With HSE06, we obtain for hexagonal Cs2AgAuTe2 (space group P-6m2) a heat of formation of -0.77 eV per atom.

Calculations on MgLuPdAg (space group F-43m) with SevenNet-0 (machine-learned potential) yield a heat of formation of -0.59 eV per atom.

Calculations on monoclinic KTlIn2Cl4 (space group P2/m) with r2SCAN yield a heat of formation of -1.30 eV per atom.

With r2SCAN-L, we obtain for SrAl2H2 (space group P-3m1) a heat of formation of -0.40 eV per atom.

Calculations on W4STe7 (space group P3m1) with BEEF-vdW yield a heat of formation of -0.09 eV per atom.

Calculations on cubic NaCdBi (space group F-43m) with r2SCAN yield a heat of formation of -0.32 eV per atom.

Calculations on tetragonal RuNiIr (space group I4mm) with SevenNet-0 (machine-learned potential) yield a heat of formation of 0.04 eV per atom.

Experimentally, BaO2 (I4/mmm) has a formation enthalpy of -629.7 kJ/mol (298 K). Calculations on CaC2-type BaO2 with RPA@r2SCAN (remark: doubtful: it includes the strain energy of another functional's geometry) yield a heat of formation of -2.17 eV per atom.

Calculations on orthorhombic Ga3PSb2 (space group Pmm2) with TM (remark: doubtful: it includes the strain energy of another functional's geometry) yield a heat of formation of -0.13 eV per atom.

Calculations on orthorhombic AuCuSn (space group Imm2) with r2SCAN+SOC yield a heat of formation of -0.01 eV per atom.

With SCAN, we obtain for monoclinic Ir4In4AlB (space group C2/m) (remark: doubtful: it includes the strain energy of another functional's geometry) a heat of formation of -0.38 eV per atom.

With HSE06, we obtain for tetragonal RbLi2SeCl (space group I4mm) a heat of formation of -1.59 eV per atom.

With HSE06, we obtain for tetragonal MgCdSn2As4 (space group I-4) a heat of formation of -0.30 eV per atom.

With PBEsol, we obtain for Y3ZnHgIn (space group I4/mmm) a heat of formation of -0.50 eV per atom.

Calculations on orthorhombic VCr2Co6Al3 (space group Immm) with PET-OMat-S (machine-learned potential) yield a heat of formation of -0.32 eV per atom.

Calculations on orthorhombic Co3Cd2B2 (space group Cmmm) with r2SCAN yield a heat of formation of 0.04 eV per atom.